Calculated properties

* boron monoarsenide (BAs) (F$\bar{4}$3m), B-site Ge at the 30° As-core Shockley partial, Burgers vector 1/6⟨112⟩, line along ⟨110⟩, glide plane (111), core structure: glide set, with its core atoms paired along the line, one defect per 13.5 Å of line: DFT (r2SCAN) nearest-neighbour distance of Ge in the bulk, charge state +1 2.32 Å, net charge on the germanium atom from Löwdin population analysis, for the bulk defect with total charge +1 0.14 e